Hf1 Re1 Ta1 W3 (space group R3m) by DFT-PBEsol → E_f -0.1 eV/atom
Co1 Mg6 O8 (space group Fm-3m) by r²SCAN+U → calculated density 3.81 g cm⁻³, energy relative to the most stable decomposition products -1 meV/atom
(10-17) N4 Sc3 Zr2 surface (space group R-3m) by DFT-r2SCAN → E_surf 1.6 J m-2
3R-CuInO2 by r²SCAN+rVV10 → bulk modulus B_0 144 GPa
Ti2Al4C5 (space group R-3m) by DFT-r2SCAN → net spin moment 0.0 μ_B/atom
Al3 B6 Mn5 Ru1 (space group Amm2) by DFT-r2SCAN → shear elastic modulus 137 GPa, Young's modulus 320 GPa
Mn1 Ni4 O5 (space group R-3m), temperature: 300, grain: 20 by DFT-HSE06 (remark: without scattering by spins) → HSE06 BTE lattice thermal conductivity κ_L in the best-conducting direction at 300 K 20.99 W m-1 K-1, mean phonon thermal conductivity κ_ph at 300 K for isotopically pure material (Boltzmann transport, HSE06) 20.93 W m-1 K-1, HSE06 lattice thermal conductivity in the a direction at 300 K from the phonon BTE 20.29 W m-1 K-1, HSE06-BTE κ_l ∥ b at 300 K 20.29 W m-1 K-1, HSE06 κ_ph(300 K) along the crystallographic c axis from the Peierls–Boltzmann equation 20.99 W m-1 K-1
Sc2 Te1 (space group Pnma) by r²SCAN, for the best-conducting or the mean polarisation (remark: above a zero of ε1 at 0.64 eV that is too damped to count) → lowest plasmon excitation energy (polarization-averaged or polarized along the best-conducting direction) 15.89 eV
Hf1 O6 Ta3 (space group R-3) by DFT-r2SCAN → atomic volume 14 Å³ per atom
BeTaBO5 (space group P4/nmm) by DFT-r2SCAN → E_f -2.9 eV/atom
Mn1 Te1 (space group F-43m) by r²SCAN+rVV10 with the gap of HSE06, with independent particles → 365 nm k value of the film 0.66, film refractive index at 365 nm 3.71
BaZnSi (space group P4/nmm) by r²SCAN, with independent particles → 365 nm k value of the film 2.90, film refractive index at 365 nm 2.57
N6 Ti5 (space group C2/m) by DFT-r2SCAN → calculated density 4.86 g cm⁻³, energy relative to the most stable decomposition products 16 meV/atom, atomisation energy per atom 6.53 eV/atom, N(E_F) 0.29 per eV per atom
Ge1 Pt1 S1 (space group Pca2_1) by DFT-HSE06 → net spin moment 0.0 μ_B/atom
(100) As2 Cd1 Mg2 surface (space group Fdd2) by r²SCAN+rVV10 → E_surf 0.6 J m-2
Be2 C4 Si1 W2 (space group R-3m) by DFT-HSE06 → calculated density 10.07 g cm⁻³, energy relative to the most stable decomposition products 233 meV/atom
Hf1 N2 Zn1 (space group P3m1), temperature: 300, grain: 20 by Boltzmann equation in r²SCAN → directionally averaged lattice thermal conductivity κ_L at 300 K from the r2SCAN phonon BTE 8.97 W m-1 K-1, smallest eigenvalue of the κ_L tensor at 300 K (r2SCAN-BTE) 7.31 W m-1 K-1, lattice thermal conductivity anisotropy ratio κ_max/κ_min at 300 K (BTE, r2SCAN) 1.34, average phonon linewidth-to-frequency ratio at 300 K from the Boltzmann transport equation with r2SCAN 3.30 %, fractional contribution of intermode tunnelling to κ_ph at T = 300 K from the phonon Boltzmann equation in r2SCAN 2.31 %, mean phonon thermal conductivity κ_ph at 300 K and 20 nm grain size calculated with the r2SCAN functional 3.7 W m-1 K-1
Ge2 N2 Sr3 (space group P2_1/m) by r²SCAN+rVV10 → bulk modulus B_0 57 GPa
(111) Cu1 Sb2 surface (space group Fm-3m) by r²SCAN+rVV10 → work function 4.6 eV
Cu3In2GaSe6 (space group C2) by Boltzmann equation in r²SCAN → lattice thermal conductivity anisotropy ratio κ_max/κ_min at 300 K (BTE, r2SCAN) 1.07, smallest eigenvalue of the κ_L tensor at 300 K (r2SCAN-BTE) 5.38 W m-1 K-1, mean phonon Γ/ω (r2SCAN, 300 K) 2.8 %, directionally averaged lattice thermal conductivity κ_L at 300 K from the r2SCAN phonon BTE 5.59 W m-1 K-1
(10-13) ordered W0.875Mo0.125Se2 surface (space group P-6m2) by r²SCAN+rVV10 (remark: may be polar) → E_surf 0.9 J m-2
HfCdP2 (space group P3m1) by r²SCANh → calculated bandgap energy 0.2 eV
Na2 O1 S2 Ti1 (space group P2_1/c) by r²SCAN+rVV10 → net spin moment 0.0 μ_B/atom
Hf1 O5 Pb1 Si1 (space group P-1), temperature: 300 by DFT-r2SCAN → phonon thermal conductivity along the c axis at 300 K from r2SCAN Boltzmann transport calculations 2.30 W m-1 K-1
β-NiB4O7, temperature: 300 by Boltzmann equation in r²SCAN+U → mean fractional linewidth ⟨Γ/ω⟩ at T = 300 K from the r2SCAN+U phonon Boltzmann equation 0.58 %, κ_C/(κ_P + κ_C) at T = 300 K (r2SCAN+U phonon BTE) 1.51 %
β-TlInS2 by r²SCAN+rVV10 → calculated density 5.90 g cm⁻³, energy relative to the most stable decomposition products 35 meV/atom, atomisation energy per atom 3.47 eV/atom
zircon-type BiVO4 by DFT-HSE06 → calculated E_g^dir 3.74 eV
Ag4 P12 Pb1 (space group P2_1/c) by DFT-r2SCAN → bulk modulus B_0 64 GPa
Ag1 In1 Se1 Te1 (space group Cc) by r²SCAN+rVV10 → bulk modulus B_0 49 GPa
B1 Pt1 Rh5 Zr2 (space group I4mm) by DFT-r2SCAN → net spin moment 0.0 μ_B/atom
Ac1 B4 (space group P4/mbm), start: r²SCAN by G₀W₀@r²SCAN → G0W0 electron lifetime at 2 eV 8.7 fs, electron IMFP at 2 eV (G0W0) 6.1 nm, G0W0 hole lifetime at 2 eV 8.9 fs, inelastic mean free path (IMFP) of 2 eV holes from G₀W₀ 3.1 nm, electron IMFP at 5 eV (G0W0) 1.3 nm
Ga2Ge2As (space group I41/amd), (101) surface by DFT-r2SCAN → E_surf 0.8 J m-2